When intermetallic Pd<sub>3</sub>In [Pm-3m] is calculated with GGA-PBE (remark: doubtful: it includes the strain energy of another functional's geometry), the energy relative to the I4/mmm (form 1) structure is 25.81 meV/atom.